When the sodium silver titanium sulfide NaAg3TiS4 (No. 215) is calculated with evGW0@PBEsol, the theoretical E_g is 2.4 eV.
When YZr3 intermetallic (No. 25) is calculated with HSE06 (remark: doubtful: the average over energy may be far from the value at the Fermi level itself, and can even change the other way), the mean density of states in a window of roughly ±0.2 eV centred on E_F is 0.614 states/eV per atom and the mean magnitude of the group velocity on the Fermi surface is 3.687 10⁵ m/s.
When BeZn4Se2Te3 (Cm) (at 2 GPa) is calculated with r²SCAN, the longest Te–X distance (X = first-shell neighbor) is 2.619 Å and the volumetric strain is -3.223 %.
We ran MS-PBEl on CdClF2Rb (No. 99) and found that its theoretical E_g is 3.9 eV.
We ran r²SCAN on AlGaIn2P3Sb (No. 8) ((001) biaxial strain, ε = +1%) and found that its strain energy is 1.567 meV per atom and its average in-plane stress (tensile positive) is 0.991 GPa.
When ordered Cd0.25Hg0.75Te (No. 160) (under 2 GPa pressure) is calculated with PET-MAD-S 1.6 (machine-learned potential), the atomic volume is 34 Å3/atom.
When BaScAgSe3 (Cmcm) is calculated with DD-RSH-CAM, the theoretical smallest valence-to-conduction band gap at the same k-point is 2.437 eV.
We ran PBEsol on Ba2In (I4/mcm) (remark: without LO-TO splitting) and found that its highest-frequency Γ mode without LO–TO splitting is 94 1/cm.
We ran PET-OMat-S (machine-learned potential) on TiRu2RhAl2 (Cmmm) and found that its min. optical phonon freq. at Γ (imag. as negative) is 133.5 1/cm.
When RhCu2Ga intermetallic (No. 123) (+1% axial strain in the [110] direction) is calculated with HSE06, the min. optical phonon freq. at Γ (imag. as negative) is 142.6 1/cm.
When RbTlPdF3Br (Pm) (-2% biaxial strain in the (001) plane) is calculated with DD-r²SCANH, the theoretical E_g is 4.3 eV.
When the strontium lithium aluminum silicide Sr2Li3Al4Si (No. 115) is calculated with mBEEF (remark: doubtful: it includes the strain energy of another functional's geometry), the E_form is -0.2 eV per atom.